crystal & space group & case & theory & remark & isotropic ¹⁷⁷Hf hyperfine coupling a [MHz] & axial ¹⁷⁷Hf hyperfine coupling b (A∥ = a + 2b) [MHz] \\
\hline
monoclinic HfO2 & P21/c & N on O's site next to Y on Hf's site, charge -1, spin 1/2, on the O site with 4 Hf at a mean 2.20 Å, about C1 symmetry, nucleus: Hf with 6 O at 2.06 to 2.24 Å and 1 N at 2.22 Å, 2.22 Å from the atom with the most spin & DD-PBE0 on HSE06 geometries & this charge is never the stable one; the isotropic part lacks core polarization & -18.2 & -0.90 \\